r2SCAN ΔSCF on r2SCAN+rVV10 geometries predicts that a surface Al atom (bonded to 5 O, and to N of the adsorbate; 1.9 Å below the adsorbate-free surface's top heavy atom) beside intact adsorbed (3-aminopropyl)triethoxysilane on amorphous Al₂O₃ surface at a coverage of 7.2 OH per nm² (adsorption density 0.45 nm⁻²) (remark: its lab check passed, but had no case like this; one small patch, and a learned potential made the glass; the surface is metastable, as it has a lower form; its calibration, in a metal, may not carry over) has an EB(Al 2p3/2) (adsorbate-free surface E_vac = 0, calibrated to one experimental line) of 79.59 eV.
PBEsol ΔSCF on r2SCAN+rVV10 geometries predicts that a surface Al atom (bonded to 9 Al, and to Cl of the adsorbate; 0.2 Å above the adsorbate-free surface's top heavy atom; one of 2 alike) beside intact adsorbed SiHCl3 on uncovered (111) face of aluminum (adsorption density 0.91 nm⁻²) (remark: its lab check passed, but had no case like this; partly dissociated, with a bond stretched by over 18%; at best metastable, as a reacted form is lower) has a BE(Al 2p3/2) relative to the Fermi edge with single-line experimental calibration of 73.06 eV and an Al 2p3/2 binding energy shift relative to the substrate peak of 0.41 eV.